DFT results

| crystal | symmetry | system | functional | remark | result |
|---|---|---|---|---|---|
| Cu2PdGeSe4 | I-42m | Sb substituting for Se, 1 in 16 | mBEEF | - | DOS near E_F (about ±0.4 eV) 0.498 states/eV per atom |
| Mn-Fe-Pt-Ni compound Mn2Fe4Pt3Ni3 | P4mm, tetragonal | - | r²SCAN | - | incompressibility 180 GPa |
| K2MoO2S2 (potassium dithiomolybdate) | C2/c, monoclinic | - | DSH | - | calculated widest band gap in the vicinity of the Fermi level 4.178 eV; calculated gap between the highest occupied and lowest unoccupied levels 4.178 eV |
| Cd4Au4InSn3 | P-43m | - | PBEsol | doubtful | energy of mixing ΔE_mix (reference states: CdAuSn and CdAuIn, both in space group F-43m) 0.035 meV atom⁻¹ |
| Ba-Pb compound BaPb3 | - | (0001) slab, with a thickness of about 14 Å | r²SCAN+rVV10 | - | work function φ 3.19 eV |
| ordered In0.2Ga0.8P(11-20) surface | R3m, rhombohedral | 5.9 Å thick layer | PBEsol | - | surface energy 0.85 J/m2 |
| W2MoSi5C8 | R3m | - | PET-OMAD-S (machine-learned potential) | - | Hill-averaged shear modulus G_H 90.82 GPa; Young's modulus (Voigt–Reuss–Hill average) 239.4 GPa; C11 355.8 GPa; C12 135.9 GPa; C13 137.0 GPa; C33 455.5 GPa |
| CoPt3Ni2 | C2/m | (100) surface, 12.9 Å film | SevenNet-l3i5 (machine-learned potential) | - | surface energy 1.53 J/m2 |
| lanthanum copper oxide (La4Cu2O) | I4/mmm, tetragonal | (100) slab, 12.3 Å thick layer | HSE06 | doubtful: it includes the strain energy of another functional's geometry | surface energy 0.88 J/m2 |
| gallium aluminum antimonide (Ga2AlSb3) | Pmm2, orthorhombic | Cd_Ga (site 2 of 3), 1 out of 8 | HSE06 | - | substitution energy 0.93 eV |
| CdS | Pmmn | As substituting for S (site 1 of 2), 1 in 12 | r²SCAN | - | substitution energy 2.38 eV |
| In5P3AsSb | Cm, monoclinic | neutral Va_In (next to 2 As, 1 P and 1 Sb), supercell of 30 atoms | r²SCAN | - | net spin magnetisation per cell 1 μB; max. atomic spin moment m_s 0.172 μB |
| rock-salt cadmium selenide | - | Sb_Cd, 1 out of 16 | MS1 | doubtful: it includes the strain energy of another functional's geometry | substitution energy 0.27 eV |
| La-Pd-Zn-Al compound La2Pd4ZnAl3 | C222, orthorhombic | Ba_La, 1 out of 8 | r²SCAN+SOC | doubtful: it includes the strain energy of another functional's geometry | substitution energy 1.06 eV |
| ordered W0.125Mo0.875 | R-3m, rhombohedral | Nb_Mo (site 1 of 3), 1 out of 28 | r²SCAN+rVV10 | - | DOS near E_F (about ±0.4 eV) 0.568 states/eV per atom |
| Heusler ScAu2Al | - | neutral Al_Sc, supercell of 32 atoms | r²SCAN | - | DOS near E_F (about ±0.4 eV) 0.392 states/eV per atom |
| Rh-Cu-Al compound Rh2CuAl | P4/mmm, tetragonal | Hg_Al, 1 out of 8 | HSE06 | doubtful: it includes the strain energy of another functional's geometry | substitution energy 3.41 eV |
| β-HgS | F-43m | O substituting for S, 6.25% O | r²SCAN | - | lattice parameter along the a axis 5.880 Å; average nearest-neighbor distance at the 4-coordinate dopant site 2.295 Å; lattice volume change on a per-atom basis -2.454 % |
| Y4HfZrAs5P | Cm, monoclinic | - | BEEF-vdW | doubtful: it includes the strain energy of another functional's geometry | energy of mixing ΔE_mix (reference states: Y4Hf2As5P and Y4Zr2As5P, both in space group Cm) -0.325 meV atom⁻¹ |
| CaLa2Pt2PdSn3(010) surface | Amm2, orthorhombic | 13.1 Å thick layer | PBEsol | - | DOS near E_F (about ±0.2 eV) 0.497 states/eV per atom |
| Ti-Ta-W compound Ti4Ta4W3 | C2/m, monoclinic | (110) slab, 13.4 Å thick layer | HSE06 | doubtful: it includes the strain energy of another functional's geometry | surface energy 2.81 J/m2 |
| Ti2V6C4As3P | Cm | - | PET-OMat-S (machine-learned potential) | - | mean atomic volume 12.1 Å3/atom |
| ordered InP0.6Sb0.4(100) surface | C2, monoclinic | 14.5 Å thick layer | HSE06 | - | calculated lowest direct bandgap 1.443 eV |
| Pb5SSe2Te2 | I4mm | (010) surface, 9.3 Å film | HISS | doubtful: it includes the strain energy of another functional's geometry | surface energy 0.19 J/m2 |